First-principles data

* bare Ru(0001) vs. methylated a-SiO2 as a SiOCH model (2.8 nm⁻² Si-CH3, 1.4 nm⁻² OH), initial uptake of bis(ethylcyclopentadienyl)ruthenium after the inhibitor benzotriazole (100 Pa; a layer with a one-molecule gap in each cell wherever it stays), P_prec = 10 Pa: transition-state theory on r²SCAN+rVV10 (no better than guessing on published processes) (remark: this method missed its lab check on sticking probabilities; first steps on ideal surfaces, not a film's selectivity; one patch of a glass that a learned potential made; the limits are for a further step that takes 1 s or no time; the slab may have a lower form; this approach missed its lab check on selectivity; uptake on Ru(0001) may be too high; uptake on SiOCH may be too high) lower limit of log10 of the uptake rate on Ru(0001) over that on SiOCH (150 °C) 18.8, upper limit of log10 of the uptake rate on Ru(0001) over that on SiOCH (150 °C) 22.8